r2SCAN run on CsAu3Se2 [P-3m1], -1.5% biaxial strain in the (10-10) plane finished: lowest zone-centre optic mode frequency (negative when imaginary) = 35.98 1/cm